We ran SCAN+rVV10 on MgAs3P (space group #7) (remark: doubtful: it includes the strain energy of another functional's geometry) and found that its alloy formation enthalpy from the P21/c parent compounds MgP4 and MgAs4 is 24.88 meV/atom.